At the r2SCAN level, a neutral Ti-on-In antisite in Ti₆InBi (Amm2) (calculated in a cell of 32 atoms) shows an average DOS within approximately ±0.4 eV of the Fermi level of 1.168 states/eV per atom.
According to rSCAN, a neutral Co-on-Mn antisite in MnCoSi₂ (P4/mmm) (calculated in a cell of 32 atoms) has an average DOS within approximately ±0.4 eV of the Fermi level of 0.372 states/eV per atom.
According to PBEsol, Pt₂Ni₆Ge₃Si₅ (Pm) has an average DOS within approximately ±0.4 eV of the Fermi level of 0.312 states/eV per atom.
According to SCAN+rVV10, a substitutional Ga impurity at the Al site (5-fold site) in LaCoAl₆ (P4/mmm) (1/24 substitution) has an average DOS within approximately ±0.4 eV of the Fermi level of 0.362 states/eV per atom.
At the PBEsol level, a neutral native Co interstitial in CaRuCoSi₂ (I4̄m2) (calculated in a cell of 25 atoms) shows an average DOS within approximately ±0.4 eV of the Fermi level of 0.544 states/eV per atom.
According to r2SCAN, a neutral Pd-on-In antisite (8-fold site) in MgPd₄In₃ (I4/mmm) (calculated in a cell of 32 atoms) has an average DOS within approximately ±0.4 eV of the Fermi level of 0.350 states/eV per atom.
At the MS2 level, a neutral Ru vacancy in Ta2W2Ru (I4/mmm) (25-atom cell) shows an average DOS within approximately ±0.4 eV of the Fermi level of 0.537 states/eV per atom.
At the r2SCAN level, the neutral Sc vacancy in YScSn (P4/nmm) (calculated in a cell of 24 atoms) shows an average DOS within approximately ±0.4 eV of the Fermi level of 0.974 states/eV per atom.
According to HSE06, Nb₄N₅ (I4/m) has an average DOS within approximately ±0.4 eV of the Fermi level of 0.168 states/eV per atom.
At the r2SCAN level, a substitutional Ca impurity at the Ba site (site 2 of 2) in Ba₃ScZr₂O₉ (P3̄m1) (1/6 substitution) shows an average DOS within approximately ±0.4 eV of the Fermi level of 0.666 states/eV per atom.
According to r2SCAN+rVV10, the neutral Co vacancy in TiCoAgAl (P4mm) (calculated in a cell of 32 atoms) (remark: doubtful) has an average DOS within approximately ±0.4 eV of the Fermi level of 0.583 states/eV per atom, a spin polarization P close to the Fermi level of 19.48 %, a net spin magnetization integrated over the cell of 5.838 μ_B and a maximum atom-resolved spin moment of 1.044 μ_B.
According to LDA, Ni3Au2In2 (R-3m) has an average DOS within approximately ±0.4 eV of the Fermi level of 0.594 states/eV per atom.